Simulation summary

Formula	Space group	Functional	B0 [GPa]
C6H16F4N2Si	P2_1, no. 4	r²SCAN+rVV10	15
BaWF7	P2_1/c, no. 14	r²SCAN+U	24
PbTi(PO4)2	C2/c, no. 15	r2SCAN	62
Fe4GaSb12	Im-3	r2SCAN	74
EuGe	Cmcm, no. 63	r2SCAN	51
Nb4ZnC2P	P-6m2, no. 187	r2SCAN	187
Mg10Ir19B16	I-43m	r2SCAN	213
La5Sb3	P6_3/mcm, no. 193	r²SCAN+rVV10	56